Computed values

Calculations on a trigonal CuScS2 (11-20)/wurtz-stannite Cu2MgSiS4 (110) stack with r2SCAN+rVV10 with HSE06 band edges yield a valence band offset Ev(CuScS2) − Ev(Cu2MgSiS4) of 0.15 eV and a conduction band offset Ec(CuScS2) − Ec(Cu2MgSiS4) of -1.11 eV.
With r2SCAN+rVV10 with HSE06 band edges, we obtain for a cubic SiC2N4 (100)/tetragonal Ba2SnO4 (001) stack a valence band offset Ev(SiC2N4) − Ev(Ba2SnO4) of -0.62 eV and a conduction band offset Ec(SiC2N4) − Ec(Ba2SnO4) of 0.52 eV.
Calculations on a rhombohedral SrZrN2 (10-14)/wolframite InNbO4 (11-1) stack with r2SCAN+rVV10 with HSE06 band edges yield a valence band offset Ev(SrZrN2) − Ev(InNbO4) of 2.46 eV and a conduction band offset Ec(SrZrN2) − Ec(InNbO4) of -1.26 eV.
With r2SCAN+rVV10 with HSE06 band edges, we obtain for F-43m ZrCoBi(100) on Fm-3m NaF(100) a valence band offset Ev(ZrCoBi) − Ev(NaF) of 5.05 eV and a conduction band offset Ec(ZrCoBi) − Ec(NaF) of -2.49 eV.
Calculations on an orthorhombic AgCu2PS4 (010)/cubic SrTiO3 (100) stack with r2SCAN+rVV10 with HSE06 band edges yield a valence band offset Ev(AgCu2PS4) − Ev(SrTiO3) of 0.14 eV and a conduction band offset Ec(AgCu2PS4) − Ec(SrTiO3) of -0.70 eV.
With r2SCAN+rVV10 with HSE06 band edges, we obtain for a scheelite CaWO4 (001)/monoclinic AlGa3N4 (010) [wurtzite (11-20)] stack a valence band offset Ev(CaWO4) − Ev(AlGa3N4) of -1.59 eV and a conduction band offset Ec(CaWO4) − Ec(AlGa3N4) of 0.26 eV.
Calculations on I-42d ZnSiAs2(110) on P-4m2 Si3Ge(112) [diamond structure (110)] with HSE (remark: not checked against measurements) yield a valence band offset Ev(ZnSiAs2) − Ev(Si3Ge) of -0.34 eV and a conduction band offset Ec(ZnSiAs2) − Ec(Si3Ge) of 0.51 eV.
Calculations on a tetragonal MnO2 (100)/zircon-type NbBO4 (110) stack with r2SCAN+rVV10 with HSE06 band edges yield a valence band offset Ev(MnO2) − Ev(NbBO4) of 0.59 eV and a conduction band offset Ec(MnO2) − Ec(NbBO4) of -1.94 eV.
With r2SCAN+rVV10 with HSE06 band edges, we obtain for Cmc21 BaZnF4(010) on Pbcn MgTe2O5(001) a valence band offset Ev(BaZnF4) − Ev(MgTe2O5) of -3.55 eV and a conduction band offset Ec(BaZnF4) − Ec(MgTe2O5) of 0.35 eV.
Calculations on a TiO2 (101) (I4_1/amd)/trigonal HfS2 (0001) stack with r2SCAN+rVV10 with HSE06 band edges yield a valence band offset Ev(TiO2) − Ev(HfS2) of -1.58 eV and a conduction band offset Ec(TiO2) − Ec(HfS2) of 0.16 eV.
With r2SCAN+rVV10 with HSE06 band edges, we obtain for an orthorhombic Ag3PSe4 (010)/cubic SrF2 (111) stack a valence band offset Ev(Ag3PSe4) − Ev(SrF2) of 4.08 eV and a conduction band offset Ec(Ag3PSe4) − Ec(SrF2) of -3.66 eV.
With HSE, we obtain for a tetragonal InGaAs2 (001) [zincblende (100)]/tetragonal ZnSnAs2 (100) stack, fit 3 (remark: not checked against measurements) a valence band offset Ev(InGaAs2) − Ev(ZnSnAs2) of -0.04 eV and a conduction band offset Ec(InGaAs2) − Ec(ZnSnAs2) of -0.12 eV.